Formula  Symmetry  Theory  Remark  Magnetic moment [μ_B/atom]
ZnBe3Se4  I-42m, #121  r2SCAN+rVV10  -  0.0
Hf3Te2  P-3m1, #164  r2SCAN+rVV10  -  0.0
UZrC2  R-3m, #166  LDA  -  0.0
Sb(N3)3  P-1  r2SCAN+rVV10  -  0.0
sigma-Nb2Al  -  r2SCAN+rVV10  -  0.0
Ti3Sn7O20  Cmmm, #65  r²SCAN  -  0.0
ZrTi3N4  Cmmm, #65  r2SCAN+rVV10  -  0.0
Zr2GaSb3  P-4m2  r2SCAN+rVV10  -  0.0
Ca3AuN  Pm-3m  r2SCAN+rVV10  -  0.0
NdMn4Si2  P42/mnm  r²SCAN  4f moments left out  0.0
Pt5Ge2  P4/mmm, #123  r²SCAN  -  0.0
TiNb5C6  C2/m, #12  GGA-PBEsol  -  0.0
magnesium orthophosphate  R-3m, #166  r²SCAN  -  0.0
PrAgAl2  R-3m, #166  r²SCAN  4f moments left out  0.0
Fe2Si3  P-3m1  GGA-PBEsol  -  0.0
AgVAs2Se6  P1  r2SCAN+rVV10  the magnetic order is undecided  0.2